DFT results

MnMgGe(001) slab (P4/nmm, #129), t$_{film}$ = 19.3 Å by r2SCAN meta-GGA (remark: doubtful) => spin polarisation in the vicinity of the Fermi level -7.63 %